Computed values

Calculations on rhombohedral InAuSe<sub>2</sub> in R3m with WC yield a mean density of states in a window of roughly ±0.2 eV centred on E<sub>F</sub> of 0.307 states/eV per atom and an average electron speed at the Fermi level of 3.684 10⁵ m/s.
Calculations on VIr2Zn in P4/mmm with TM yield a mean density of states in a window of roughly ±0.2 eV centred on E<sub>F</sub> of 0.751 states/eV per atom and an average electron speed at the Fermi level of 4.944 10⁵ m/s.
Calculations on cubic CuAu<sub>3</sub> in Pm-3m (+1% biaxial strain in the (110) plane) with PBEsol (remark: doubtful: the k-mesh, or the interpolation on it, may be too coarse) yield a mean density of states in a window of roughly ±0.2 eV centred on E<sub>F</sub> of 0.316 states/eV per atom and an average electron speed at the Fermi level of 8.312 10⁵ m/s.
With r2SCAN, we obtain for cubic AlCu in Pm-3m (+2.4% biaxial strain in the (001) plane) a mean density of states in a window of roughly ±0.2 eV centred on E<sub>F</sub> of 0.267 states/eV per atom, an average electron speed at the Fermi level of 9.408 10⁵ m/s and an average in-plane stress (tensile positive) of -0.712 GPa.
Calculations on cubic AuCuY<sub>2</sub> in Fm-3m with r²SCAN+SOC yield a mean density of states in a window of roughly ±0.2 eV centred on E<sub>F</sub> of 0.482 states/eV per atom.
Calculations on tetragonal AgW<sub>4</sub> in I4/m with WC (remark: doubtful: the average over energy may be far from the value at the Fermi level itself, and can even change the other way) yield a mean density of states in a window of roughly ±0.2 eV centred on E<sub>F</sub> of 0.772 states/eV per atom.
Calculations on Cu3Au-type Pt<sub>3</sub>Hf with MS-PBEl yield a mean density of states in a window of roughly ±0.2 eV centred on E<sub>F</sub> of 0.057 states/eV per atom.
Calculations on BaRu2Sb2 in I4/mmm with PBEsol+SOC yield a mean density of states in a window of roughly ±0.2 eV centred on E<sub>F</sub> of 0.395 states/eV per atom.
With AM05+SOC, we obtain for Cu3PS4 in P-43m (on the lattice of Cu3PSe4) a mean density of states in a window of roughly ±0.2 eV centred on E<sub>F</sub> of 0.206 states/eV per atom.
With optB88-vdW, we obtain for Ti2W3 in R-3m a mean density of states in a window of roughly ±0.2 eV centred on E<sub>F</sub> of 1.167 states/eV per atom.
With MS2, we obtain for cubic AlWNb<sub>2</sub> in Fm-3m a mean density of states in a window of roughly ±0.2 eV centred on E<sub>F</sub> of 1.098 states/eV per atom and an average electron speed at the Fermi level of 2.767 10⁵ m/s.
With LDA, we obtain for orthorhombic Al<sub>2</sub>TiMg<sub>5</sub> in C222 a mean density of states in a window of roughly ±0.2 eV centred on E<sub>F</sub> of 0.755 states/eV per atom, a spin polarization near the Fermi level of 9.87 % and a maximum spin magnetic moment on a single atom of 0.290 Bohr magnetons.